Simulation summary

1. CuBa2As (Fm-3m, no. 225): AM05 electron effective mass 0.14 m_e
2. ScCdMgN (P2/m, no. 10), 1/1 SL: r2SCAN+D3(BJ) density of states within about 0.4 eV of the Fermi level 0.611 states/eV per atom